Computed values

We ran PET-OMat-S (machine-learned potential) on a substitutional Al impurity at the Ga site (AlGa) (next to 4 Sb) in ordered GaAs0.5Sb0.5 (space group P3m1) (1 in 16) and found that its substitution energy is 0.02 eV.
We ran SevenNet-0 (machine-learned potential) on a substitutional As impurity at the P site (AsP) in InNb4C2P (space group P-6m2) (1 in 4) and found that its substitution energy is 0.78 eV.
When a substitutional Na impurity at the Sr site (NaSr) in ZrSrPI (space group R3m) (1 in 7) is calculated with SevenNet-l3i5 (machine-learned potential), the substitution energy is 0.71 eV.
When a substitutional Cl impurity at the S site (ClS) (site 2 of 3) in Cd6S5Se (space group P1) (1 in 15) is calculated with MACE-MPA-0 (machine-learned potential), the substitution energy is -0.24 eV.
When a substitutional Sr impurity at the Ba site (SrBa) (14-fold site) in Mg3Ba2Si4 (space group P-1) (1 in 8) is calculated with DFT-PBEsol, the substitution energy is 0.18 eV.
When a substitutional In impurity at the Ag site (InAg) (4-fold site) in Sn4GaAg3Ba2 (space group P-4m2) (1 in 12) is calculated with PET-OMAD-S (machine-learned potential), the substitution energy is -0.13 eV.
When W substituting for Zr in Zr4Nb2C3N3 (space group C2/m) (1 in 12) is calculated with DFT-PBEsol, the substitution energy is 3.02 eV.
We ran MACE-MPA-0+D3(BJ) (machine-learned potential) on a substitutional Ge impurity at the Sn site (GeSn) in SnFeAg2S4 (space group Fmm2) (1 in 4) and found that its substitution energy is 0.30 eV.
We ran MACE-MPA-0 (machine-learned potential) on a substitutional In impurity at the Al site (InAl) in Al2CS (space group P-4m2) (1 in 16) and found that its substitution energy is 1.88 eV.
We ran PET-MAD-S 1.6 (machine-learned potential) on a substitutional Zn impurity at the In site (ZnIn) in InAg5 (space group R3m) (1 in 4) and found that its substitution energy is -0.34 eV.
We ran BEEF-vdW on a substitutional Zn impurity at the Ga site (ZnGa) in GaRhRuTa (space group I-4m2) (1 in 8) (remark: doubtful: it includes the strain energy of another functional's geometry) and found that its substitution energy is 0.30 eV.
We ran DFT-PBEsol on a substitutional O impurity at the N site (ON) (next to 6 Ta) in Nb4Ta2C3N3 (space group P-3m1) (1 in 12) and found that its substitution energy is -1.11 eV.
We ran PET-OMat-S+D3(BJ) (machine-learned potential) on Ba substituting for Y in YCuO3 (space group Pnma) (1 in 8) and found that its substitution energy is 4.81 eV.
We ran N12 on As substituting for In in AgInSe2 (space group R-3m) (1 in 7) (remark: doubtful: it includes the strain energy of another functional's geometry) and found that its substitution energy is 0.69 eV.
We ran DFT (LDA) on a substitutional Cu impurity at the Ge site (CuGe) in chalcopyrite MgGeAs2 (1 in 10) (remark: doubtful: it includes the strain energy of another functional's geometry) and found that its substitution energy is 2.09 eV.
We ran PET-MAD-S 1.6 (machine-learned potential) on a substitutional Ga impurity at the In site (GaIn) in InZnCa (space group Pnma) (1 in 8) and found that its substitution energy is -0.01 eV.